First-principles data

r²SCAN run on As6 Ga1 In5 (space group P31m, trigonal) finished: formation energy per atom = -0.39 eV atom⁻¹
r²SCAN run on Hg2 Mg3 Se5 (space group R3m, rhombohedral) finished: formation energy per atom = -0.97 eV atom⁻¹
vdW-DF3-opt1 run on Ge1 Pt5 (space group C2/m, monoclinic) (remark: doubtful: it includes the strain energy of another functional's geometry) finished: formation energy per atom = -0.13 eV atom⁻¹
GGA-PBEsol run on C1 In1 Ti1 W1 (space group P-6m2, hexagonal) finished: formation energy per atom = -0.39 eV atom⁻¹
GGA-PBEsol run on Al2 Zn1 Zr1 (space group P4/mmm, tetragonal) finished: formation energy per atom = -0.50 eV atom⁻¹
BEEF-vdW run on rubidium tetrafluoroaurate (space group Immm, orthorhombic) finished: formation energy per atom = -1.88 eV atom⁻¹
vdW-DF2 run on Pb4 S3 Se2 Sr1 (space group Immm, orthorhombic) finished: formation energy per atom = -1.03 eV atom⁻¹
PBEsol+SOC run on Cs3 Po2 Ta1 Te2 (space group Fmm2, orthorhombic) (remark: doubtful: it includes the strain energy of another functional's geometry) finished: formation energy per atom = -0.60 eV atom⁻¹
HSE run on Hg1 Mg1 Se2 (space group P3m1, trigonal) finished: formation energy per atom = -0.86 eV atom⁻¹
optPBE-vdW run on Al2 Au2 In1 Ni1 Ti3 (space group Amm2, orthorhombic) finished: formation energy per atom = -0.43 eV atom⁻¹
HSE run on Ag2HgGeSe3Te (space group Cm) finished: formation energy per atom = -0.27 eV atom⁻¹
MS-B86bl run on Cu1 Ga2 Ru1 (space group Fm-3m, cubic) finished: formation energy per atom = -0.16 eV atom⁻¹